Calculated properties

## a-InGaZnO<sub>4</sub> (cooling rate 270 K/ps), O atom (bonded to 1 In, 2 Ga and 1 Zn; 2.62 Å from the defect) at an O vacancy (charge 0; the missing O was bonded to 1 In, 1 Ga and 2 Zn; nearest metals Zn at 1.7 Å, Zn at 1.7 Å, Ga at 1.7 Å, In at 2.4 Å and In at 3.4 Å)
r²SCAN results
remark: not checked against measurements; a learned potential made the glass; includes a lasting rearrangement of the glass; with the core hole its sign may differ
O 1s binding energy shift without final-state effects, relative to the O average in the defect-free film: -0.14 eV
initial-state ΔBE(O 1s) vs. the same atom without the defect: -0.47 eV

## amorphous In-Ga-Zn oxide (In:Ga:Zn = 10:1:1), In atom (neighbours O at 2.06, 2.08, 2.12 and 2.25 Å; H at 1.81 Å; nearest metal In at 3.14 Å; 1.81 Å from the defect) at an O vacancy holding one H (charge -1; as H on metal; the missing O was bonded to 4 In; nearest metals In at 2.2 Å, In at 2.2 Å, In at 2.2 Å, In at 2.3 Å and In at 3.6 Å)
LAK ΔSCF on r²SCAN geometries results
remark: not checked against measurements; a learned potential made the glass; it may ionize in a larger cell; metals trap two of the electrons, and in HSE06 such forms are almost never as stable as charge +1; without the cell's charged background, about 0.2 eV higher per unit of positive charge
In 3d core-level binding energy shift relative to the In average in the defect-free film: 0.03 eV

## monoclinic HfO<sub>2</sub> (P2<sub>1</sub>/c), complex of the N interstitial and the H interstitial, charge 0
r²SCAN results
net atomic charge from Bader analysis for one O atom 4.3 Å from the center of the defect: -1.35 e
net atomic charge from Bader analysis for one O atom 4.6 Å from the center of the defect: -1.35 e
net atomic charge from Bader analysis for one O atom 5.3 Å from the center of the defect: -1.28 e

## gas-phase reaction CHCCHCHCHO → CHCHCCH + HCO
r²SCAN+rVV10//PBE0-D3(BJ) results
remark: not checked against measurements
ΔH_298K of reaction: 399.1 kJ mol⁻¹

## the reaction RuCl2(CO)3(g) + 2/3 SiH3CH3(g) → Ru(s) + 2/3 SiCl3CH3(g) + 3 CO(g) + H2(g)
CCSD(T) with measured sublimation enthalpies results
heat of reaction at 298 K (ΔH): -0.83 eV

## wurtzite AlN (P63mc), Fe on Al's site, charge +1, 4 unpaired electrons, no free-carrier scattering, 1e20 defects/cm³, averaged over directions
PBEsol (partly with r²SCAN force constants) + T-matrix and Boltzmann transport results
remark: the same calculation in r2SCAN missed its lab check on dopants that give free carriers; the defect's scattering is probably a little low; leaves out scattering by the defect's spin or reorientation; the force constants are rough; sensitive to a small gap between the defect's levels
lattice contribution to the thermal conductivity at 200 K: 174 W m-1 K-1
lattice contribution to the thermal conductivity at 400 K: 98.5 W m-1 K-1
lattice contribution to the thermal conductivity at 600 K: 71.5 W m-1 K-1

## the aqueous cleavage of the Si-O bond of Si(OH)F2-OSi(OH)3 (a cluster model of SiO2) by acid hydrolysis with H3O⁺, 3 further explicit waters, etchant at 1 mol/L, associative path
PBE0-D3(BJ)/SMD//B3LYP-D4 results
remark: this method missed its lab check; probably too high, as the hydronium must stay beside the bond
Gibbs energy of activation at 25 °C taken as the largest increase from the reactants or any preceding minimum: 73.3 kJ mol⁻¹
log10 of the Eyring rate constant per bond (s⁻¹) at 25 °C and 1 M etchant: 0.0

## SiO<sub>2</sub>-covered Si(001), Si atom (bonded to 4 O at 1.61 to 1.63 Å; 3.0 Å from the defect's centre; 5.3 Å into the amorphous SiO2 from the interface) at a Si dangling bond (backed by three O) (charge 0; spin moment 1 μB; 3.1 Å into the amorphous SiO2 from the interface) in a stack
PBEsol ΔSCF on HSE06 geometries results
remark: atoms' shifts narrowly missed their lab check; one small model of the interface; the frozen core made Si's shifts 12% too large in test molecules; includes this model's interface dipole
initial-state contribution to the Si 2p core-level shift relative to the mean line position inside the defect-free Si: 1.53 eV
Si 2p final-state shift, referenced to the mean peak position in the interior of the pristine Si: 2.29 eV

## gas-phase dissociative electron attachment e⁻ + WEtF5 → WF5 + C2H5⁻
PBE0-D3(BJ)//ωB97X-D3(BJ) results
remark: not checked against measurements
thermochemical threshold E<sub>th</sub>(0 K): 2.29 eV

## TiN(111) with 1 ML NH on the next N sites and adsorbed SiH<sub>4</sub>, coverage 1.08 per nm², intact
r²SCAN+rVV10 results
remark: not checked against measurements; an idealized termination
ΔE<sub>ads</sub> (negative means binding): -0.21 eV

## amorphous multicomponent oxide with In, Ga and Zn cations in a mole ratio of 2:1:1, O atom (bonded to 3 In and 1 Ga; 3.46 Å from the defect) at interstitial H (charge -1; as a hydroxyl; nearest metals Ga at 2.5 Å, Ga at 2.6 Å, In at 2.7 Å, In at 2.7 Å and In at 2.8 Å)
LAK on r²SCAN geometries results
remark: such values missed their lab check; a learned potential made the glass; metals trap two of the electrons, and in HSE06 such forms are almost never as stable as charge +1; includes a lasting rearrangement of the glass
¹⁷O quadrupolar coupling constant C_Q: 2.76 MHz

## a-Si<sub>3</sub>N<sub>4</sub> with 4.3 NH<sub>2</sub> sites and 4.3 NH sites per nm² of surface, Cl atom (bonded to Si; accepting an H bond from N) of intact adsorbed SiH2Cl2, coverage 0.86 per nm²
PBEsol ΔSCF on r²SCAN+rVV10 geometries results
remark: its lab check passed, but had no case like this; one small patch, and a learned potential made the glass; the surface is metastable, as it has a lower form
chlorine 2p3/2 ionisation energy referred to the adsorbate-free surface's vacuum level after calibration against a single measured line: 202.55 eV

## a free-standing (100) film of 6 cation layers cut from rock salt (Fm-3m) ZnO, bare
r²SCAN+rVV10 results
remark: not checked against measurements
mean cation–anion bond length in cation layer 1 (numbered from the surface, average of the two faces): 2.125 angstrom
mean cation–anion bond length in cation layer 2 (numbered from the surface, average of the two faces): 2.132 angstrom
mean cation–anion bond length in cation layer 3 (numbered from the surface, average of the two faces): 2.129 angstrom

## Si(100)-(2×1), with one H on each dimer atom, band of the symmetric Al-C stretch of CH3 bonded to Al (mixed with the rock of CH3 bonded to Al; one mode per cell) at the reacting site after the step Si-H* + AlMe3 → Si-AlMe2* + CH4, 1.2 nm² cell
rev-vdW-DF2 results
remark: the product may have lower forms
harmonic wavenumber: 563 cm-1

## bare W(110) slab, reaction thiophene → C4H3S* + H* (by C-H scission), 1.13 nm² cell, gas at 10 Pa
transition-state theory on r²SCAN+rVV10 results
remark: this method missed its lab check on sticking probabilities; with estimated vibrations
lg(A/s⁻¹) for the forward reaction of the adsorbed reactant, T = 250 °C: 12.7
log10 of the first-order rate constant for reaction of the adsorbed species, in s⁻¹, at 250 °C: 5.3

## InN (P63mc), Y on In's site at the I2 stacking fault on (0001), charge 0
PBEsol on r²SCAN geometries results
remark: not checked against measurements
segregation energy at the site closest to the fault plane (negative = bound): 0.066 eV
ΔE<sub>seg</sub> (most favorable site near the fault, negative = segregation favored): 0.007 eV